{"formula": "monoclinic rubidium bichromate", "sg": "No. 15", "case": "uniaxial strain ∥ [010]: +3%", "xc": "PW91", "calculated smallest direct gap [eV]": 2.790}